{"formula": "gaseous YI3", "case": "name: yttrium triiodide", "xc": "ωB97X-D3(BJ)", "Hirshfeld partial charge on yttrium [e]": 0.65, "q_Hirshfeld per I atom [e]": -0.21}
{"formula": "gaseous YCl3(PH3)⁺", "case": "doublet, cation of: trichloro(phosphine)yttrium", "xc": "ωB97X-D3(BJ)", "Hirshfeld partial charge on yttrium [e]": 0.92, "q_Hirshfeld per Cl atom [e]": -0.16, "Hirshfeld charge of the phosphine ligand [e]": 0.55, "spin population (Hirshfeld) of the yttrium atom": 0.02, "Hirshfeld spin density on each chlorine atom": 0.13, "PH3 ligand spin population (Hirshfeld)": 0.58}
{"formula": "gaseous YOBr", "case": "name: bromooxoyttrium", "xc": "ωB97X-D3(BJ)", "Hirshfeld partial charge on yttrium [e]": 0.95, "Hirshfeld partial charge on oxygen [e]": -0.61, "Hirshfeld partial charge on bromine [e]": -0.34}
{"formula": "gaseous YHEt2", "case": "name: diethylhydridoyttrium", "xc": "ωB97X-D3(BJ)", "Hirshfeld partial charge on yttrium [e]": 0.68, "Hirshfeld charge q of the H atom bonded only to the central Y [e]": -0.28, "Hirshfeld charge q(Et) of each ethyl ligand [e]": -0.20}
{"formula": "gaseous Y(EtCp)⁻", "case": "doublet, anion of: (ethylcyclopentadienyl)yttrium", "xc": "ωB97X-D3(BJ)", "Hirshfeld partial charge on yttrium [e]": -0.44, "net charge on the EtCp moiety from Hirshfeld population analysis [e]": -0.56, "spin population (Hirshfeld) of the yttrium atom": 0.74, "Hirshfeld spin population on the ethylcyclopentadienyl ligand": 0.26}
{"formula": "gaseous YMe⁺", "case": "doublet, cation of: methylyttrium", "xc": "ωB97X-D3(BJ)", "Hirshfeld partial charge on yttrium [e]": 1.14, "Hirshfeld charge of the methyl ligand [e]": -0.14, "spin population (Hirshfeld) of the yttrium atom": 0.97, "Hirshfeld spin population on the methyl ligand": 0.03}
{"formula": "gaseous YH(vinyl)2⁺", "case": "doublet, rearranged, cation of: hydridodivinylyttrium", "xc": "ωB97X-D3(BJ)", "Hirshfeld partial charge on yttrium [e]": 1.05, "spin population (Hirshfeld) of the yttrium atom": 0.31}
{"formula": "gaseous Y(EtCp)2⁻", "case": "singlet, anion of: bis(ethylcyclopentadienyl)yttrium", "xc": "ωB97X-D3(BJ)", "Hirshfeld partial charge on yttrium [e]": -0.05, "least positive Hirshfeld charge on one ethylcyclopentadienyl ligand [e]": -0.48, "most positive Hirshfeld charge on one ethylcyclopentadienyl ligand [e]": -0.47}
{"formula": "gaseous YFCl2", "case": "name: dichlorofluoroyttrium", "xc": "ωB97X-D3(BJ)", "Hirshfeld partial charge on yttrium [e]": 0.97, "Hirshfeld partial charge on fluorine [e]": -0.35, "q_Hirshfeld per Cl atom [e]": -0.31}
{"formula": "gaseous YS", "case": "name: yttrium monosulfide", "xc": "ωB97X-D3(BJ)", "Hirshfeld partial charge on yttrium [e]": 0.56, "Hirshfeld partial charge on sulfur [e]": -0.56, "spin population (Hirshfeld) of the yttrium atom": 0.98, "spin population (Hirshfeld) of the sulfur atom": 0.02}
{"formula": "gaseous Y(NH2)", "case": "name: amidoyttrium", "xc": "ωB97X-D3(BJ)", "Hirshfeld partial charge on yttrium [e]": 0.25, "total Hirshfeld charge of the coordinated NH2 group [e]": -0.25}
{"formula": "gaseous YCl3(OMe2)⁺", "case": "doublet, cation of: trichloro(dimethyl ether)yttrium", "xc": "ωB97X-D3(BJ)", "Hirshfeld partial charge on yttrium [e]": 0.84, "least positive Hirshfeld partial charge among the chlorine atoms [e]": -0.23, "maximum Hirshfeld atomic charge q_max(Cl) [e]": -0.01, "Hirshfeld charge on the dimethyl ether ligand [e]": 0.42, "spin population (Hirshfeld) of the yttrium atom": 0.01, "lowest Hirshfeld atomic spin density among the Cl atoms": 0.00}
{"formula": "gaseous YCl2(SH)⁻", "case": "doublet, anion of: dichloro(sulfanyl)yttrium", "xc": "ωB97X-D3(BJ)", "Hirshfeld partial charge on yttrium [e]": 0.17, "q_Hirshfeld per Cl atom [e]": -0.40, "Hirshfeld charge of the sulfanyl group [e]": -0.38, "spin population (Hirshfeld) of the yttrium atom": 0.93, "Hirshfeld spin density on each chlorine atom": 0.02, "Hirshfeld spin population on the sulfanyl ligand": 0.03}
{"formula": "gaseous Y(OMe)2⁺", "case": "singlet, cation of: dimethoxoyttrium", "xc": "ωB97X-D3(BJ)", "Hirshfeld partial charge on yttrium [e]": 1.38, "Hirshfeld q(OMe) per ligand [e]": -0.19}
{"formula": "gaseous YOBr⁻", "case": "doublet, anion of: bromooxoyttrium", "xc": "ωB97X-D3(BJ)", "Hirshfeld partial charge on yttrium [e]": 0.13, "Hirshfeld partial charge on oxygen [e]": -0.69, "Hirshfeld partial charge on bromine [e]": -0.45, "spin population (Hirshfeld) of the yttrium atom": 0.97, "spin population (Hirshfeld) of the oxygen atom": 0.00, "spin population (Hirshfeld) of the bromine atom": 0.03}
{"formula": "gaseous Y(iPr-fmd)⁺", "case": "doublet, cation of: (N,N'-diisopropylformamidinato)yttrium", "xc": "ωB97X-D3(BJ)", "Hirshfeld partial charge on yttrium [e]": 0.87, "Hirshfeld charge on the N,N'-diisopropylformamidinato ligand [e]": 0.13, "spin population (Hirshfeld) of the yttrium atom": 0.95, "Hirshfeld spin population on the N,N'-diisopropylformamidinato ligand": 0.05}
{"formula": "gaseous YOF⁻", "case": "doublet, anion of: fluorooxoyttrium", "xc": "ωB97X-D3(BJ)", "Hirshfeld partial charge on yttrium [e]": 0.16, "Hirshfeld partial charge on oxygen [e]": -0.71, "Hirshfeld partial charge on fluorine [e]": -0.45, "spin population (Hirshfeld) of the yttrium atom": 0.99, "spin population (Hirshfeld) of the oxygen atom": 0.00, "spin population (Hirshfeld) of the fluorine atom": 0.01}
{"formula": "gaseous Y(SiH3)Cl2⁺", "case": "doublet, cation of: dichloro(silyl)yttrium", "xc": "ωB97X-D3(BJ)", "Hirshfeld partial charge on yttrium [e]": 1.05, "Hirshfeld group charge q(silyl) [e]": 0.32, "q_Hirshfeld per Cl atom [e]": -0.19, "spin population (Hirshfeld) of the yttrium atom": 0.28, "Hirshfeld spin on the silyl ligand": 0.71, "Hirshfeld spin density on each chlorine atom": 0.01}
{"formula": "gaseous YCl2(NEtMe)⁺", "case": "doublet, rearranged, cation of: dichloro(ethylmethylamido)yttrium", "xc": "ωB97X-D3(BJ)", "Hirshfeld partial charge on yttrium [e]": 0.88, "q_Hirshfeld per Cl atom [e]": -0.23, "spin population (Hirshfeld) of the yttrium atom": 0.03, "Hirshfeld spin density on each chlorine atom": 0.01}
{"formula": "gaseous YCl3(SMe2)⁻", "case": "doublet, in loosely held pieces, anion of: trichloro(dimethyl sulfide)yttrium", "xc": "ωB97X-D3(BJ)", "Hirshfeld partial charge on yttrium [e]": 0.45, "q_Hirshfeld per Cl atom [e]": -0.38, "spin population (Hirshfeld) of the yttrium atom": 0.05, "lowest Hirshfeld atomic spin density among the Cl atoms": 0.00, "maximum Hirshfeld spin population on a single Cl atom": 0.01}
{"formula": "gaseous YCl2⁺", "case": "singlet, cation of: yttrium dichloride", "xc": "ωB97X-D3(BJ)", "Hirshfeld partial charge on yttrium [e]": 1.31, "q_Hirshfeld per Cl atom [e]": -0.15}
{"formula": "gaseous YCl3(OMe2)", "case": "name: trichloro(dimethyl ether)yttrium", "xc": "ωB97X-D3(BJ)", "Hirshfeld partial charge on yttrium [e]": 0.65, "q_Hirshfeld per Cl atom [e]": -0.32, "Hirshfeld charge on the dimethyl ether ligand [e]": 0.31}
{"formula": "gaseous YCl3(C2H4)", "case": "name: trichloro(ethylene)yttrium", "xc": "ωB97X-D3(BJ)", "Hirshfeld partial charge on yttrium [e]": 0.67, "q_Hirshfeld per Cl atom [e]": -0.30, "Hirshfeld charge on the C2H4 ligand [e]": 0.24}
{"formula": "gaseous YCl2(NHMe)⁻", "case": "doublet, anion of: dichloro(methylamido)yttrium", "xc": "ωB97X-D3(BJ)", "Hirshfeld partial charge on yttrium [e]": 0.17, "q_Hirshfeld per Cl atom [e]": -0.41, "Hirshfeld charge on the methylamido ligand [e]": -0.36, "spin population (Hirshfeld) of the yttrium atom": 0.93, "Hirshfeld spin density on each chlorine atom": 0.02, "Hirshfeld spin population on the methylamido ligand": 0.03}
{"formula": "gaseous Y(EtCp)2", "case": "name: bis(ethylcyclopentadienyl)yttrium", "xc": "ωB97X-D3(BJ)", "Hirshfeld partial charge on yttrium [e]": 0.31, "Hirshfeld charge on each ethylcyclopentadienyl ligand [e]": -0.15, "spin population (Hirshfeld) of the yttrium atom": 0.83, "Hirshfeld spin population on each ethylcyclopentadienyl ligand": 0.09}
{"formula": "gaseous YCl3(NHMe2)", "case": "name: trichloro(dimethylamine)yttrium", "xc": "ωB97X-D3(BJ)", "Hirshfeld partial charge on yttrium [e]": 0.64, "q_Hirshfeld per Cl atom [e]": -0.32, "Hirshfeld charge on the dimethylamine ligand [e]": 0.32}
{"formula": "gaseous YCl3(SMe2)⁺", "case": "doublet, cation of: trichloro(dimethyl sulfide)yttrium", "xc": "ωB97X-D3(BJ)", "Hirshfeld partial charge on yttrium [e]": 0.85, "least positive Hirshfeld partial charge among the chlorine atoms [e]": -0.24, "maximum Hirshfeld atomic charge q_max(Cl) [e]": -0.14, "Hirshfeld charge on the dimethyl sulfide ligand [e]": 0.78, "spin population (Hirshfeld) of the yttrium atom": 0.01, "lowest Hirshfeld atomic spin density among the Cl atoms": 0.00}
{"formula": "gaseous YO(OH)⁻", "case": "doublet, anion of: hydroxooxoyttrium", "xc": "ωB97X-D3(BJ)", "Hirshfeld partial charge on yttrium [e]": 0.13, "Hirshfeld charge q of the O atom bonded only to the central Y [e]": -0.72, "Hirshfeld charge on the hydroxyl group [e]": -0.41, "spin population (Hirshfeld) of the yttrium atom": 0.99, "integrated spin density on the monoatomic O ligand of the central Y (Hirshfeld partitioning)": 0.00, "sum of Hirshfeld spin populations on O and H of the hydroxo ligand": 0.01}
{"formula": "gaseous Y(SiH3)Cl2", "case": "name: dichloro(silyl)yttrium", "xc": "ωB97X-D3(BJ)", "Hirshfeld partial charge on yttrium [e]": 0.83, "Hirshfeld group charge q(silyl) [e]": -0.25, "q_Hirshfeld per Cl atom [e]": -0.29}
{"formula": "gaseous YCl3(NHMe2)⁺", "case": "doublet, in loosely held pieces, cation of: trichloro(dimethylamine)yttrium", "xc": "ωB97X-D3(BJ)", "Hirshfeld partial charge on yttrium [e]": 0.91, "least positive Hirshfeld partial charge among the chlorine atoms [e]": -0.26, "maximum Hirshfeld atomic charge q_max(Cl) [e]": -0.24, "spin population (Hirshfeld) of the yttrium atom": 0.00, "lowest Hirshfeld atomic spin density among the Cl atoms": 0.00, "maximum Hirshfeld spin population on a single Cl atom": 0.01}